Simulation summary

DD-RSH-CAM gives In(Al) in ordered AlSb0.125As0.875 (F-43m) (ordered alloy, 16e site, CN = 4 (As), mean bond 2.48 Å) a dNN(In–As) at q = 0 of 2.62 Å and an In dopant offset from the lattice site at q = 0 of 0.02 Å.